- Rh/Rh(111), single adatom at a B-type step with alternating Rh and Ta edge atoms: transition-state theory on r²SCAN+rVV10 with PBEsol's prefactor (remark: this method missed its lab check on barriers; the slab's magnetism may be an artefact; the added element's arrangement is assumed; the prefactor is assumed, and may be tenfold off) step-down rate per path via exchange with a step-edge atom at 25 °C 2.2e+09 s⁻¹, step-down rate per path via exchange with a step-edge atom at 100 °C 9e+09 s⁻¹, step-down rate per path via exchange with a step-edge atom at 250 °C 4.4e+10 s⁻¹, step-down rate per path via exchange with a step-edge atom at 400 °C 1.1e+11 s⁻¹
- a single Cu adatom at a B step (with a triangular microfacet), with In in every second site of its edge, of Cu(111): transition-state theory on PBEsol with r²SCAN+rVV10's prefactor (remark: the same calculation in r2SCAN+rVV10 missed its lab check on barriers; the adatom is metastable, as it's lower once it enters or rearranges the surface; the added element's arrangement is assumed; the prefactor is assumed, and may be tenfold off; only a scale, as the barrier is under 3 kT) step-down rate per path via exchange with a step-edge atom at 25 °C 1.6e+11 s⁻¹, step-down rate per path via exchange with a step-edge atom at 100 °C 2.7e+11 s⁻¹, step-down rate per path via exchange with a step-edge atom at 250 °C 4.7e+11 s⁻¹, step-down rate per path via exchange with a step-edge atom at 400 °C 6.5e+11 s⁻¹